Calculated properties

Ga2S3, Co at the Ga position (Co_{Ga}) (6-fold site) in a sheet, 1-in-16 replacement; HISS; calculated widest band gap in the vicinity of the Fermi level 3.216 eV; calculated energy of the lowest unoccupied state relative to the highest occupied state 3.216 eV
NiSi (Pmmn, no. 59), Bi at the Si position (Bi_{Si}), 1-in-16 replacement; HSE06; density of states within about 0.4 eV of the Fermi energy 0.266 states/eV per atom
CsK2HSe2O8 (Cm); MACE-MPA-0 (machine-learned potential); ΔE_f -1.4 eV atom⁻¹
Mg2HfZr3N6(010) surface (C2/m, no. 12), 4.8 Å thick; SevenNet-0 (machine-learned potential); surface energy γ 1.9 J/m2
Ba2As (Pnma, no. 62), Ge at the As position (Ge_{As}), 1-in-8 replacement; r2SCAN; substitution energy 1.2 eV
MgSc2HfN4 (P2/m), neutral Mg vacancy, 32-atom cell; PBEsol; density of states within about 0.4 eV of the Fermi energy 0.278 states/eV per atom
Sr4Sb2N(100) surface (I4/mmm, no. 139), 10.0 Å thick; r2SCAN; mean nearest-neighbour (NN) spacing 2.833 Å; vertical distance between the film's topmost and bottommost nuclei 7.999 Å; separation of the closest pair of atoms 2.535 Å
TaSiP(100) surface (P4/nmm, no. 129), 5.1 Å thick; HISS; calculated band-gap energy 0.0 eV
Ti2MnTe6 (C2/m, no. 12), two-dimensional (2D) nanosheet, layer number N = 1; LDA; net spin moment 0.3 Bohr magnetons per atom
Y3Fe4Ga4(001) surface (I-43m, no. 217), 10.9 Å thick; PBEsol (remark: doubtful); density of states within about 0.2 eV of the Fermi energy 0.920 states/eV per atom; spin polarization near the Fermi level -0.26 %; largest single-site spin moment (m_max) 1.816 μ_B
La2YCu3O6(110) surface (C2/m, no. 12), 7.2 Å thick; PBEsol; ionization energy 4.0 eV
SrMg2Al2N4 (Cm, no. 8); r2SCAN; median optical transition energy 7.717 eV
SrPtIn(010) surface (Pnma, no. 62), 9.1 Å thick; TM; calculated band-gap energy 0.0 eV
Cu2HfSSe2 (P-1, no. 2), neutral S-on-Se antisite defect (S_{Se}) (6-fold site), calculated in a cell of 24 atoms; HSE06; calculated widest band gap in the vicinity of the Fermi level 1.514 eV; calculated energy of the lowest unoccupied state relative to the highest occupied state 1.514 eV
TiCrC(11-20) surface (R3m, no. 160), 7.4 Å thick; WC (remark: doubtful: it includes the strain energy of another functional's geometry); surface energy γ 3.1 J/m2
Pb4S3Se (P-1, no. 2), Br at the Se position (Br_{Se}), 1-in-4 replacement; LDA; calculated energy of the lowest unoccupied state relative to the highest occupied state 0.000 eV
Ga5As4Sb(100) surface (I-4, no. 82), 4.5 Å thick; r²SCAN+D3(BJ)-ATM (remark: doubtful); E_vac − E_F 4.7 eV
YSc2N3 (P-3m1), Zr substituting for Sc, 1 in 8; TPSS; density of states within about 0.4 eV of the Fermi energy 0.090 states/eV per atom
Mg2Al3GaO8 (R-3m); RPA@r²SCAN; mixing energy relative to MgAl2O4 and MgGa2O4 in the Fd-3m structure 7.881 meV per atom
Ti4GeSi (P4/mcc, no. 124); r2SCAN; a-axis length 6.158 Å; c-axis length 4.996 Å; mass per unit volume 5.123 g/cc; mean nearest-neighbour (NN) spacing 2.585 Å; separation of the closest pair of atoms 2.498 Å
TeAsCl, two-dimensional (2D) nanosheet; PBEsol (remark: doubtful); ionization energy 6.9 eV
NiIn2 (Fddd), (100) surface, 7.9 Å film; r2SCAN; surface energy γ 0.8 J/m2
SrMg2Ag (Cmcm); PET-OMAD-S (machine-learned potential); polycrystalline shear modulus in the Voigt-Reuss-Hill approximation 16.59 GPa; isotropic Young's modulus in the Voigt–Reuss–Hill (VRH) scheme 42.43 GPa; Poisson's ratio (Voigt–Reuss–Hill average) 0.279; longitudinal wave velocity of the polycrystalline aggregate 3.731 km s⁻¹; aggregate shear-wave velocity V_S 2.067 km s⁻¹; elastic Debye temperature θ_D 231.1 K
RbCo2Se2(101) surface (I4/mmm, no. 139), 11.0 Å thick; PBEsol; mean nearest-neighbour (NN) spacing 2.489 Å; vertical distance between the film's topmost and bottommost nuclei 10.10 Å; separation of the closest pair of atoms 2.196 Å